Computed values

low-cristobalite SiO₂(101) carrying 4.9 single silanol (≡Si–OH) sites per nm², etch step (*NH)Si(CH3)3 + H2O(g) → *NH2 + Si(CH3)3(OH)(g) (H2O breaking the last Si-N back bond), cell area 1.63 nm² by HSE06-D3(BJ)//r²SCAN+rVV10 with a CCSD(T) cluster correction (remark: not checked against measurements; a better way to the gas may need less) => desorption energy of the gas-phase product 0.67 eV